DFT results

At the r²SCAN level, yttrium ruthenium hydride (YRuH5) (space group Immm) shows a zz component of the Y electric-field-gradient tensor in its principal axis system of 9.31 ×10²¹ V/m², an electric field gradient asymmetry η at the yttrium nucleus of 0.24, a zz component of the Ru electric-field-gradient tensor in its principal axis system of 26.0 ×10²¹ V/m², an electric field gradient asymmetry η at the ruthenium nucleus of 0.24, a Ru NQCC (absolute value) of 289 MHz and a highest Ru NQR frequency of 85.7 MHz.